DFT results

Formula  Case  Theory  Remark  Result
reaction Ru(EtCp)2* → Ru(cyclo[C(CHCH3)CHCHCHCH])(EtCp)* + H* on Ru(0001) precovered with 10.1 H per nm²  1.59 nm² cell  RPBE//rev-vdW-DF2  the search may have missed a lower arrangement of the layer; the reactant is unbound in this method, so this means little  reaction barrier measured from the adsorbed reactant 0.83 eV
CHNH₂* decomposition to NH₂* and CH* over the N-terminated (101̄1) facet of epsilon-TaN  -  rev-vdW-DF2  this method missed its lab check  reaction barrier measured from the adsorbed reactant 0.41 eV
elementary step CCHC(O)CHCC* + * → CCHC(O)CHC* + C* on Rh(211)  -  optB88-vdW//rev-vdW-DF2  the same calculation in rev-vdW-DF2 missed its lab check  reaction barrier measured from the adsorbed reactant 1.10 eV
surface reaction CC(O)CO_ads → CCO_ads + CO_ads over Mo(111)  -  optB88-vdW//rev-vdW-DF2  the same calculation in rev-vdW-DF2 missed its lab check  reaction barrier measured from the adsorbed reactant 0.63 eV
surface reaction Al(CH₃)₂Br* → Al(CH₃)₂* + Br* on the Al-terminated γ-TiAl(110) surface  -  rev-vdW-DF2  this method missed its lab check; the top lies below the separated reactants or products  reaction barrier measured from the adsorbed reactant 0.10 eV; transition-state energy relative to the gas-phase reactant -1.25 eV
the reaction Ir(hfac)(CO)2* → Ir(CO)2* + hfac* on Ir(211)  hfac: hexafluoroacetylacetonate  r2SCAN+rVV10//rev-vdW-DF2  the same calculation in rev-vdW-DF2 missed its lab check  reaction barrier measured from the adsorbed reactant 0.34 eV; transition-state energy relative to the gas-phase reactant -4.67 eV
splitting of chemisorbed MoI₂ into adsorbed MoI and an iodine adatom on Si-terminated Mo₃Si(110)  -  r2SCAN+rVV10//rev-vdW-DF2  the same calculation in rev-vdW-DF2 missed its lab check  reaction barrier measured from the adsorbed reactant 0.54 eV
reaction CH₃CH₂CH₃* → CH₃CH₂CH₂* + H* on Ru/Si-terminated CsCl-type RuSi(110)  -  r2SCAN+rVV10//rev-vdW-DF2  the same calculation in rev-vdW-DF2 missed its lab check  reaction barrier measured from the adsorbed reactant 1.07 eV; transition-state energy relative to the gas-phase reactant 0.64 eV
splitting of chemisorbed CH₃CCHC(CH₃)O into adsorbed CH₃CCHCCH₃ and an oxygen adatom on Al-terminated RuAl(100)  -  RPBE//rev-vdW-DF2  -  reaction barrier measured from the adsorbed reactant 0.61 eV
hydrogen loss from adsorbed SiH₄ (SiH₄* → SiH₃* + H*) on the Mo/Si-terminated (110) slab of tetragonal MoSi₂  -  rev-vdW-DF2  this method missed its lab check; the top lies below the separated reactants or products  reaction barrier measured from the adsorbed reactant 0.02 eV; transition-state energy relative to the gas-phase reactant -1.27 eV
splitting of chemisorbed CH₂ into adsorbed CH and a hydrogen adatom on Al-terminated Al₃Ti(110)  -  optB88-vdW//rev-vdW-DF2  the same calculation in rev-vdW-DF2 missed its lab check  reaction barrier measured from the adsorbed reactant 0.65 eV
reaction W(N(CH3)2)* → W(CH3NCH2)* + H* on W(110)  -  r2SCAN+rVV10//rev-vdW-DF2  the same calculation in rev-vdW-DF2 missed its lab check  reaction barrier measured from the adsorbed reactant 0.69 eV